Relaxed structures from a DFT study of an O vacancy near the interface of amorphous Al2O3 on β-Ga2O3(-201)

They can include metastable forms and reference structures, such as a clean host or a free molecule. Learned potentials proposed many of the starting structures, and made any amorphous part.

A periodic cell (Al48Ga60O161, charge +2), relaxed in r2SCAN:
269
Lattice="10.5862 0 0 0.3246 10.5813 0 0 0 25.3893" pbc="T T T"
Al 0.438 9.926 0.035
Ga 3.662 6.65 0.232
Ga 5.951 8.676 0.151
Ga 7.813 0.144 0.439
Ga 9.863 2.255 0.356
Ga 1.669 4.239 0.413
O 3.36 4.848 0.805
O 5.43 6.939 0.799
O 7.592 9.07 1.04
O 0.979 2.671 1.069
O 0.379 5.511 1.072
O 4.739 9.95 1.109
O 9.575 0.47 1.181
O 3.861 1.907 1.246
O 6.188 4.013 1.164
O 8.366 6.13 1.176
O 6.636 1.433 1.266
O 2.588 7.69 1.282
O 10.468 8.49 1.313
O 1.828 10.426 1.312
O 8.806 3.383 1.424
Ga 6.446 5.881 2.03
Ga 4.322 3.762 2.087
Ga 2.062 1.606 2.229
Ga 1.022 7.181 2.242
Ga 8.678 8.021 2.198
Ga 3.19 9.273 2.173
Ga 5.05 0.794 2.427
Ga 7.258 2.898 2.488
Ga 9.372 4.943 2.488
Ga 10.829 10.114 2.633
O 4.923 5.306 3.13
O 2.753 3.21 3.169
O 7.109 7.359 3.168
O 3.301 0.385 3.301
O 5.494 2.524 3.34
O 9.885 6.714 3.265
O 7.655 4.637 3.367
O 2.059 6.036 3.435
O 4.271 8.191 3.425
O 1.479 8.833 3.407
O 0.616 1.08 3.491
O 9.248 9.447 3.464
O 6.441 10.258 3.516
O 8.31 1.769 3.614
O 10.511 3.933 3.587
Ga 3.773 6.497 3.955
Ga 5.973 8.537 4.015
Ga 1.652 4.361 4.072
Ga 7.781 0.101 4.16
Ga 9.996 2.267 4.153
Ga 9.758 6.886 5.133
Ga 3.188 0.532 5.151
Ga 5.378 2.651 5.194
Ga 7.561 4.773 5.211
Ga 1.378 8.963 5.242
O 4.885 0.968 5.733
O 9.259 5.219 5.75
O 7.067 3.094 5.774
O 0.846 7.293 5.758
O 3.057 9.448 5.764
O 1.499 4.501 5.945
O 3.668 6.613 5.872
O 5.86 8.713 5.905
O 7.681 0.261 6.006
O 2.062 1.727 5.973
O 9.864 2.405 6.009
O 4.233 3.849 5.954
O 6.415 5.965 5.962
O 8.611 8.055 5.961
O 10.791 10.174 5.988
Ga 4.858 5.389 6.939
Ga 4.102 8.358 6.927
Ga 0.498 1.15 6.973
Ga 8.105 2.041 7.019
Ga 2.682 3.267 6.966
Ga 10.288 4.156 6.993
Ga 1.907 6.242 6.956
Ga 7.058 7.494 6.954
Ga 9.229 9.596 6.977
Ga 6.255 10.488 6.972
O 9.315 0.788 8.009
O 6.551 1.451 8.015
O 0.923 2.918 8.001
O 8.731 3.586 8.048
O 3.126 5.04 8.001
O 0.357 5.667 8.017
O 5.286 7.131 7.979
O 2.537 7.788 7.965
O 7.457 9.225 8.001
O 4.717 9.894 7.986
O 1.527 0.094 8.224
O 3.719 2.224 8.223
O 10.254 8.542 8.236
O 5.885 4.354 8.261
O 8.07 6.447 8.263
Ga 3.236 0.528 8.714
Ga 1.377 8.978 8.728
Ga 5.411 2.658 8.777
Ga 7.576 4.778 8.828
Ga 9.784 6.856 8.782
Ga 0.802 3.067 9.846
Ga 5.195 7.261 9.819
Ga 7.364 9.36 9.849
Ga 9.206 0.929 9.852
Ga 3.017 5.164 9.856
O 0.307 1.389 10.433
O 2.498 3.498 10.44
O 9.039 9.833 10.445
O 4.693 5.629 10.524
O 6.855 7.697 10.504
O 5.885 0.034 10.552
O 3.124 0.67 10.591
O 8.059 2.147 10.636
O 10.22 4.255 10.641
O 1.826 6.343 10.624
O 4.036 8.443 10.619
O 1.256 9.112 10.603
O 5.318 2.802 10.658
O 7.45 4.948 10.746
O 9.67 6.994 10.667
Ga 4.649 10.052 11.527
Ga 1.372 0.293 11.597
Ga 6.506 1.532 11.608
Ga 2.429 7.897 11.577
Ga 10.098 8.747 11.649
Ga 3.555 2.43 11.652
Ga 8.697 3.664 11.672
Ga 5.723 4.505 11.719
Ga 0.288 5.77 11.667
Ga 7.953 6.645 11.718
O 2.901 9.614 12.629
O 10.75 10.276 12.637
O 4.768 1.208 12.689
O 2.035 1.791 12.655
O 4.167 3.968 12.697
O 8.55 8.177 12.691
O 5.717 9.05 12.743
O 7.551 0.482 12.83
O 6.972 3.324 12.762
O 9.132 5.407 12.811
O 0.681 7.526 12.755
O 9.742 2.59 12.855
O 1.307 4.681 12.868
O 3.389 6.862 12.877
O 6.325 6.132 13.004
Ga 9.262 0.897 13.328
Ga 5.005 7.501 13.261
Ga 0.866 2.984 13.38
Ga 2.979 5.158 13.436
Ga 7.401 9.389 13.386
Al 2.816 9.74 14.389
Al 4.708 1.205 14.489
Al 7.002 3.273 14.548
Al 9.259 5.412 14.63
Al 0.588 7.628 14.559
Al 6.435 6.116 14.901
O 4.465 10.162 14.919
O 6.348 1.7 15.003
O 8.636 3.798 15.114
O 0.279 5.955 15.136
O 5.335 7.467 15.115
O 2.206 8.218 15.096
O 1.329 0.2 15.181
O 9.129 0.956 15.176
O 0.812 2.849 15.212
O 5.817 4.477 15.219
O 7.298 9.459 15.234
O 2.983 5.077 15.251
O 8.07 6.559 15.334
O 3.623 2.317 15.391
O 10.016 8.729 15.372
Al 1.951 1.678 16
Al 7.338 0.607 16.114
Al 4.165 3.936 16.085
Al 5.609 9.017 16.148
Al 10.53 10.315 16.14
Al 9.725 2.639 16.182
Al 8.454 8.283 16.427
Al 1.469 5.148 16.458
Al 2.452 8.25 16.866
O 5.685 0.101 17.064
O 0.126 1.292 17.137
O 8.009 2.143 17.091
O 10.594 4.107 17.162
O 4.013 9 17.223
O 8.757 10.128 17.219
O 6.77 8.071 17.33
O 2.81 4.161 17.406
O 1.611 6.764 17.352
O 2.64 0.969 17.542
O 1.083 9.332 17.497
O 5.332 3.712 17.697
O 9.435 7.315 17.662
Al 4.134 0.077 17.923
Al 7.009 3.151 18.177
Al 1.115 0.376 18.297
O 8.343 4.333 18.62
Al 0.471 7.763 18.553
Al 3.927 4.124 18.741
Al 8.745 6.098 18.69
Al 7.801 0.404 18.815
Al 10.157 3.97 18.832
Al 6.608 8.197 19.097
O 6.608 1.775 19.217
O 10.373 5.68 19.513
O 4.352 0.389 19.672
O 4.185 5.563 19.681
O 7.523 6.754 19.736
O 2.068 7.882 19.653
O 4.906 8.294 19.718
O 7.542 9.542 19.711
O 0.419 2.827 19.825
O 9.121 0.658 19.891
O 3.483 2.902 19.941
O 10.279 8.588 19.931
O 1.149 0.13 19.964
Al 3.576 7.153 20.148
Al 5.176 1.999 20.317
Al 1.922 3.045 20.773
Al 4.394 9.669 20.817
Al 10.505 1.236 20.918
O 5.792 3.673 20.949
Al 1.198 9.075 20.921
Al 9.025 9.581 20.913
Al 0.238 5.805 21.267
Al 4.999 5.261 21.354
Al 7.933 6.49 21.475
O 1.616 4.664 21.572
O 9.171 5.206 21.84
O 4.033 6.823 21.83
O 2.89 9.39 21.787
O 1.549 1.817 21.928
O 10.575 10.217 21.937
O 5.345 1.431 22
O 0.838 7.296 21.983
O 8.619 8.019 21.959
O 6.349 6.218 22.089
O 5.527 9.277 22.094
O 9.466 2.192 22.227
O 8.113 10.545 22.316
O 4.224 4.345 22.722
Al 6.131 0.032 22.77
Al 5.562 3.095 22.781
Al 8.848 3.7 22.923
Al 5.432 7.619 22.863
Al 2.588 4.757 23.12
Al 9.224 0.642 23.24
O 7.144 3.68 23.489
Al 3.066 9.391 23.587
Al 1.706 1.711 23.666
Al 0.933 7.343 23.73
Al 8.591 8.272 23.722
O 6.881 7.936 24.007
O 3.019 0.518 24.102
O 2.003 3.41 24.108
O 2.143 6.107 24.191
O 9.825 7.016 24.246
O 4.226 8.135 24.206
O 1.479 8.929 24.253
O 0.209 1.016 24.35
O 5.233 2.397 24.422
O 9.717 4.13 24.415
O 9.379 9.72 24.412
O 6.168 10.476 24.515
O 8.236 1.665 24.677
Al 4.452 0.948 25.16
Al 6.781 2.861 25.163
Al 9.552 5.637 25.314

A periodic cell (Al48Ga60O161, charge +1, net moment 1 μB), relaxed in r2SCAN:
269
Lattice="10.5862 0 0 0.3246 10.5813 0 0 0 25.3893" pbc="T T T"
Al 0.446 9.925 0.034
Ga 5.957 8.679 0.149
Ga 3.671 6.649 0.234
Ga 7.82 0.147 0.436
Ga 9.87 2.253 0.355
Ga 1.677 4.239 0.416
O 3.371 4.847 0.79
O 5.44 6.939 0.787
O 7.604 9.069 1.025
O 0.987 2.666 1.056
O 0.389 5.511 1.059
O 4.747 9.953 1.097
O 9.581 0.472 1.172
O 3.868 1.907 1.238
O 6.193 4.016 1.156
O 8.374 6.131 1.165
O 6.644 1.439 1.252
O 2.592 7.696 1.268
O 10.477 8.493 1.301
O 1.835 10.427 1.302
O 8.805 3.388 1.404
Ga 6.453 5.883 2.027
Ga 4.33 3.764 2.083
Ga 2.069 1.607 2.227
Ga 1.031 7.185 2.241
Ga 8.685 8.023 2.194
Ga 3.196 9.274 2.172
Ga 5.054 0.797 2.428
Ga 7.264 2.902 2.486
Ga 9.377 4.947 2.484
Ga 10.836 10.116 2.632
O 4.928 5.31 3.118
O 2.756 3.216 3.152
O 7.114 7.362 3.154
O 3.306 0.385 3.293
O 5.5 2.525 3.331
O 9.893 6.718 3.254
O 7.661 4.639 3.357
O 2.07 6.035 3.419
O 4.281 8.19 3.409
O 1.487 8.835 3.398
O 0.622 1.084 3.479
O 9.253 9.45 3.451
O 6.452 10.256 3.498
O 8.321 1.767 3.597
O 10.521 3.931 3.568
Ga 3.781 6.498 3.958
Ga 5.98 8.537 4.016
Ga 1.659 4.364 4.07
Ga 7.787 0.103 4.159
Ga 10.004 2.269 4.154
Ga 9.762 6.89 5.13
Ga 3.194 0.534 5.15
Ga 5.383 2.655 5.192
Ga 7.566 4.776 5.209
Ga 1.385 8.965 5.241
O 4.895 0.968 5.72
O 9.269 5.218 5.736
O 0.855 7.291 5.746
O 7.077 3.094 5.761
O 3.067 9.447 5.753
O 4.235 3.855 5.941
O 1.502 4.504 5.939
O 6.418 5.972 5.949
O 3.673 6.617 5.867
O 5.865 8.718 5.9
O 7.687 0.266 6
O 2.066 1.732 5.962
O 9.87 2.407 6.004
O 8.615 8.062 5.95
O 10.796 10.178 5.977
Ga 4.864 5.392 6.936
Ga 4.107 8.362 6.929
Ga 0.504 1.152 6.972
Ga 8.11 2.045 7.02
Ga 2.687 3.271 6.963
Ga 10.293 4.159 6.993
Ga 1.911 6.245 6.957
Ga 7.064 7.497 6.952
Ga 9.236 9.599 6.976
Ga 6.261 10.492 6.973
O 9.323 0.79 8.006
O 6.556 1.455 8.012
O 0.929 2.919 7.998
O 8.737 3.589 8.043
O 3.131 5.041 7.996
O 0.362 5.67 8.014
O 5.293 7.134 7.976
O 2.542 7.792 7.962
O 7.465 9.229 7.997
O 4.722 9.898 7.984
O 1.533 0.097 8.222
O 3.725 2.227 8.219
O 10.26 8.545 8.234
O 5.89 4.358 8.256
O 8.075 6.451 8.26
Ga 3.242 0.532 8.719
Ga 1.383 8.981 8.733
Ga 5.417 2.662 8.78
Ga 7.583 4.78 8.833
Ga 9.789 6.859 8.787
Ga 9.213 0.933 9.85
Ga 0.809 3.071 9.845
Ga 5.203 7.263 9.819
Ga 7.371 9.363 9.847
Ga 3.023 5.168 9.854
O 0.313 1.394 10.442
O 2.503 3.502 10.449
O 4.697 5.632 10.533
O 6.861 7.703 10.514
O 9.044 9.839 10.454
O 5.892 0.037 10.556
O 3.129 0.676 10.598
O 8.066 2.149 10.644
O 10.226 4.258 10.649
O 1.831 6.346 10.629
O 4.043 8.446 10.625
O 1.261 9.118 10.611
O 5.323 2.806 10.665
O 9.675 6.999 10.675
O 7.456 4.952 10.755
Ga 4.656 10.054 11.527
Ga 1.378 0.296 11.603
Ga 6.513 1.535 11.609
Ga 2.436 7.9 11.577
Ga 3.561 2.433 11.658
Ga 8.702 3.668 11.675
Ga 5.728 4.507 11.723
Ga 0.295 5.773 11.669
Ga 7.961 6.649 11.725
Ga 10.105 8.751 11.654
O 2.908 9.619 12.637
O 4.775 1.213 12.698
O 2.045 1.79 12.673
O 4.176 3.967 12.714
O 8.561 8.178 12.707
O 10.759 10.277 12.653
O 7.551 0.491 12.845
O 6.979 3.329 12.773
O 9.139 5.411 12.826
O 0.687 7.529 12.763
O 5.718 9.06 12.759
O 9.744 2.599 12.872
O 1.309 4.689 12.883
O 3.39 6.869 12.89
O 6.333 6.138 13.024
Ga 9.267 0.902 13.326
Ga 5.012 7.502 13.262
Ga 0.873 2.988 13.381
Ga 2.986 5.162 13.437
Ga 7.407 9.393 13.385
Al 2.823 9.745 14.391
Al 4.716 1.213 14.491
Al 7.006 3.281 14.553
Al 9.264 5.417 14.638
Al 0.594 7.632 14.56
Al 6.439 6.125 14.909
O 4.469 10.174 14.937
O 6.353 1.709 15.021
O 8.639 3.803 15.136
O 5.337 7.475 15.127
O 2.212 8.224 15.103
O 1.337 0.201 15.195
O 9.135 0.962 15.184
O 0.82 2.851 15.22
O 5.822 4.484 15.236
O 0.282 5.963 15.151
O 7.305 9.464 15.241
O 2.986 5.084 15.258
O 3.631 2.324 15.401
O 8.076 6.564 15.353
O 10.026 8.731 15.38
Al 1.963 1.683 15.999
Al 7.35 0.606 16.112
Al 4.17 3.945 16.085
Al 5.617 9.021 16.15
Al 10.537 10.319 16.141
Al 9.734 2.638 16.183
Al 8.461 8.284 16.425
Al 1.475 5.154 16.458
Al 2.462 8.253 16.867
O 5.698 0.102 17.078
O 0.13 1.294 17.146
O 8.019 2.133 17.112
O 10.603 4.111 17.168
O 4.02 9.004 17.232
O 8.767 10.126 17.221
O 6.778 8.073 17.335
O 2.818 4.166 17.412
O 1.622 6.768 17.36
O 2.648 0.976 17.547
O 1.093 9.333 17.503
O 5.341 3.713 17.709
O 9.445 7.32 17.667
Al 4.141 0.082 17.923
Al 7.016 3.152 18.183
Al 1.123 0.378 18.297
O 8.349 4.335 18.625
Al 0.479 7.771 18.551
Al 3.934 4.128 18.744
Al 8.753 6.101 18.689
Al 7.809 0.413 18.806
Al 10.163 3.972 18.835
Al 6.618 8.204 19.097
O 6.614 1.779 19.227
O 10.379 5.681 19.516
O 4.356 0.395 19.674
O 4.192 5.567 19.683
O 7.532 6.759 19.736
O 2.076 7.887 19.658
O 4.915 8.298 19.719
O 7.551 9.55 19.71
O 0.426 2.831 19.828
O 9.129 0.663 19.887
O 3.49 2.907 19.946
O 10.287 8.593 19.931
O 1.157 0.134 19.965
Al 3.585 7.157 20.148
Al 5.181 2.004 20.318
Al 1.928 3.049 20.776
Al 4.401 9.673 20.816
Al 10.512 1.239 20.916
Al 1.205 9.079 20.922
Al 9.031 9.589 20.909
O 5.798 3.678 20.95
Al 0.243 5.808 21.267
Al 5.006 5.266 21.355
Al 7.94 6.496 21.474
O 1.623 4.668 21.572
O 9.176 5.211 21.836
O 4.041 6.828 21.829
O 2.898 9.394 21.785
O 1.557 1.82 21.928
O 10.582 10.222 21.933
O 5.349 1.436 21.999
O 0.843 7.301 21.981
O 8.625 8.026 21.958
O 6.356 6.223 22.087
O 5.539 9.281 22.087
O 9.473 2.197 22.22
O 8.12 10.555 22.308
O 4.231 4.349 22.721
Al 6.14 0.038 22.766
Al 5.569 3.098 22.783
Al 8.853 3.702 22.919
Al 5.439 7.625 22.862
Al 2.595 4.76 23.122
Al 9.231 0.646 23.239
O 7.152 3.683 23.486
Al 3.073 9.396 23.587
Al 1.714 1.714 23.667
Al 0.94 7.347 23.729
Al 8.599 8.273 23.724
O 6.888 7.939 24.001
O 3.029 0.522 24.097
O 2.011 3.412 24.105
O 2.15 6.113 24.181
O 9.832 7.017 24.24
O 4.234 8.143 24.198
O 1.485 8.933 24.245
O 0.217 1.016 24.342
O 5.242 2.398 24.418
O 9.728 4.135 24.401
O 9.389 9.721 24.403
O 6.177 10.478 24.507
O 8.245 1.664 24.665
Al 4.463 0.948 25.16
Al 6.791 2.862 25.166
Al 9.561 5.635 25.308

A periodic cell (Al48Ga60O161, charge +1, net moment 1 μB), relaxed in r2SCAN:
269
Lattice="10.5862 0 0 0.3246 10.5813 0 0 0 25.3893" pbc="T T T"
Al 0.436 9.908 0.04
Ga 3.658 6.626 0.242
Ga 5.941 8.666 0.159
Ga 9.86 2.236 0.347
Ga 1.673 4.207 0.432
Ga 7.818 0.129 0.452
O 3.366 4.822 0.796
O 5.429 6.921 0.786
O 7.595 9.051 1.026
O 0.972 2.64 1.064
O 0.381 5.482 1.064
O 4.732 9.936 1.102
O 9.576 0.455 1.175
O 3.857 1.887 1.238
O 6.185 3.994 1.155
O 8.365 6.107 1.165
O 6.636 1.419 1.255
O 2.583 7.678 1.272
O 10.469 8.476 1.304
O 1.827 10.409 1.304
O 8.795 3.37 1.399
Ga 6.449 5.866 2.026
Ga 4.327 3.747 2.088
Ga 2.063 1.588 2.231
Ga 1.024 7.17 2.247
Ga 8.68 8.008 2.197
Ga 3.187 9.257 2.178
Ga 5.046 0.782 2.428
Ga 7.26 2.888 2.488
Ga 9.372 4.93 2.489
Ga 10.833 10.101 2.636
O 4.926 5.295 3.117
O 2.75 3.2 3.15
O 7.11 7.349 3.151
O 3.303 0.371 3.297
O 5.496 2.512 3.33
O 9.89 6.704 3.254
O 7.657 4.625 3.357
O 2.068 6.02 3.418
O 4.28 8.175 3.407
O 1.485 8.821 3.402
O 0.62 1.066 3.483
O 9.248 9.438 3.45
O 6.449 10.243 3.495
O 8.32 1.753 3.593
O 10.518 3.914 3.565
Ga 3.779 6.484 3.958
Ga 5.978 8.524 4.016
Ga 1.656 4.349 4.07
Ga 7.783 0.092 4.16
Ga 10.003 2.253 4.154
Ga 9.764 6.886 5.131
Ga 3.201 0.53 5.155
Ga 5.388 2.652 5.192
Ga 7.57 4.772 5.209
Ga 1.392 8.961 5.246
O 4.904 0.965 5.72
O 9.274 5.212 5.731
O 0.858 7.287 5.743
O 7.084 3.087 5.757
O 3.075 9.442 5.753
O 4.238 3.855 5.929
O 1.503 4.498 5.934
O 6.422 5.975 5.934
O 3.676 6.614 5.863
O 8.621 8.065 5.945
O 5.872 8.719 5.897
O 7.696 0.269 5.999
O 2.074 1.73 5.96
O 9.879 2.4 6.002
O 10.805 10.178 5.978
Ga 4.871 5.393 6.928
Ga 7.07 7.497 6.947
Ga 4.117 8.363 6.934
Ga 0.516 1.15 6.976
Ga 8.12 2.041 7.017
Ga 2.697 3.268 6.961
Ga 10.305 4.156 6.987
Ga 1.918 6.244 6.951
Ga 9.246 9.599 6.976
Ga 6.27 10.495 6.974
O 9.335 0.792 8.008
O 6.569 1.454 8.022
O 0.943 2.919 7.994
O 8.755 3.579 8.035
O 3.135 5.038 7.979
O 0.371 5.669 8.013
O 5.303 7.136 7.968
O 2.549 7.79 7.958
O 7.479 9.24 7.988
O 4.736 9.901 7.986
O 1.551 0.097 8.224
O 3.74 2.227 8.216
O 5.909 4.353 8.224
O 8.092 6.449 8.235
O 10.274 8.549 8.232
Ga 3.259 0.533 8.73
Ga 1.399 8.981 8.741
Ga 5.429 2.672 8.782
Ga 7.6 4.777 8.809
Ga 9.798 6.863 8.782
Ga 0.827 3.084 9.84
Ga 3.032 5.182 9.833
Ga 5.224 7.271 9.818
Ga 7.388 9.39 9.835
Ga 9.228 0.949 9.852
O 0.329 1.411 10.437
O 2.522 3.518 10.437
O 4.706 5.628 10.478
O 6.889 7.729 10.469
O 9.059 9.857 10.456
O 5.916 0.032 10.608
O 3.16 0.685 10.607
O 1.865 6.362 10.637
O 4.061 8.462 10.606
O 1.286 9.127 10.613
O 8.092 2.142 10.691
O 5.344 2.828 10.664
O 10.257 4.263 10.658
O 7.508 4.926 10.7
O 9.695 7.015 10.667
Ga 1.398 0.318 11.587
Ga 6.52 1.561 11.634
Ga 3.583 2.461 11.641
Ga 2.492 7.903 11.593
Ga 10.13 8.766 11.639
Ga 4.678 10.029 11.554
Ga 8.714 3.695 11.682
Ga 5.755 4.563 11.717
Ga 0.314 5.789 11.657
Ga 7.947 6.657 11.704
O 2.919 9.647 12.619
O 10.769 10.307 12.647
O 4.797 1.253 12.69
O 2.061 1.824 12.667
O 4.205 3.98 12.739
O 0.742 7.553 12.739
O 8.591 8.19 12.703
O 6.981 3.37 12.807
O 9.163 5.444 12.808
O 6.38 6.109 12.763
O 5.695 9.02 12.844
O 7.533 0.508 12.907
O 9.753 2.638 12.903
O 1.34 4.727 12.882
O 3.471 6.898 12.934
Ga 9.265 0.933 13.311
Ga 5.175 7.347 13.339
Ga 0.891 3.029 13.38
Ga 3.017 5.193 13.442
Ga 7.411 9.38 13.369
Al 2.806 9.817 14.352
Al 4.719 1.381 14.454
Al 0.673 7.65 14.515
Al 6.968 3.466 14.59
Al 9.22 5.513 14.606
O 4.434 10.339 14.883
O 1.369 0.332 15.133
O 6.342 1.84 15.067
O 0.258 6.024 15.129
O 2.239 8.301 15.108
O 9.152 0.987 15.186
O 0.838 2.974 15.233
O 8.617 3.914 15.174
O 5.346 7.575 15.228
O 2.975 5.156 15.277
O 10.137 8.821 15.301
O 7.288 9.451 15.27
O 3.634 2.435 15.405
O 5.851 4.697 15.43
O 8.107 6.708 15.398
Al 6.428 6.364 15.882
Al 5.441 9.268 15.924
Al 1.973 1.793 16.02
Al 7.416 0.669 16.075
Al 4.149 4.034 16.132
Al 10.694 10.416 16.065
Al 9.738 2.743 16.209
Al 8.716 8.367 16.301
Al 1.435 5.181 16.438
Al 2.385 8.31 16.904
O 5.687 0.026 17.082
O 0.17 1.393 17.115
O 8.03 2.156 17.114
O 10.566 4.187 17.184
O 4.001 9.043 17.185
O 8.714 10.092 17.203
O 2.789 4.201 17.43
O 1.561 6.797 17.353
O 1.117 9.482 17.406
O 2.676 1.039 17.548
O 6.682 7.03 17.576
O 9.379 7.311 17.67
O 5.303 3.696 17.761
Al 4.122 0.08 17.947
Al 6.986 3.119 18.193
Al 1.126 0.436 18.275
Al 8.181 6.206 18.34
O 8.26 4.418 18.556
Al 0.378 7.441 18.721
Al 7.73 0.31 18.794
Al 3.885 4.104 18.781
Al 10.107 4.157 18.857
O 6.565 1.72 19.201
Al 6.481 8.01 19.216
O 10.558 5.761 19.544
O 7.459 9.408 19.613
O 4.322 0.363 19.691
O 4.157 5.539 19.725
O 2.032 7.858 19.667
O 4.806 8.255 19.722
O 0.308 2.904 19.834
O 1.097 0.168 19.941
O 9.028 0.579 19.897
O 7.51 6.703 19.868
O 10.261 8.563 19.934
O 3.428 2.876 19.963
Al 3.504 7.106 20.21
Al 5.143 1.977 20.324
Al 1.845 3.042 20.768
Al 4.361 9.644 20.83
Al 10.421 1.23 20.892
O 5.774 3.64 20.945
Al 1.166 9.092 20.892
Al 9.002 9.515 20.906
Al 0.265 5.782 21.306
Al 5.003 5.236 21.385
Al 7.965 6.425 21.536
O 1.635 4.642 21.611
O 9.203 5.145 21.843
O 2.861 9.38 21.78
O 1.485 1.811 21.918
O 4.035 6.795 21.866
O 10.553 10.198 21.92
O 5.334 1.399 21.999
O 0.846 7.278 22.009
O 8.627 7.977 21.987
O 6.356 6.176 22.139
O 5.524 9.233 22.069
O 9.412 2.147 22.211
O 8.089 10.487 22.299
O 4.238 4.318 22.747
Al 5.56 3.059 22.792
Al 6.439 10.575 22.767
Al 8.843 3.655 22.928
Al 5.434 7.591 22.888
Al 2.602 4.722 23.149
Al 9.206 0.598 23.232
O 7.141 3.652 23.488
Al 3.049 9.372 23.588
Al 1.686 1.689 23.651
Al 8.59 8.243 23.746
Al 0.933 7.318 23.751
O 6.876 7.923 24.015
O 3.005 0.501 24.084
O 2.008 3.374 24.12
O 2.151 6.085 24.2
O 4.219 8.131 24.202
O 0.195 0.993 24.337
O 9.822 6.978 24.254
O 1.47 8.91 24.257
O 5.231 2.365 24.423
O 9.723 4.087 24.408
O 9.381 9.694 24.408
O 6.14 10.447 24.502
O 8.225 1.628 24.661
Al 4.436 0.922 25.159
Al 6.776 2.83 25.174
Al 9.552 5.592 25.317
